DFT results

PBEsol gives MgCdO2 (Pmmn) a calculated min. direct gap of 1.577 eV.